Computed values

According to AM05, Li2B4O7 (I41cd) has a bulk elastic modulus of 38 GPa.
As measured, LaAl2 (Fd-3m) has a bulk modulus of 69 GPa. According to r2SCAN+D3, C15 LaAl2 has a bulk elastic modulus of 72 GPa.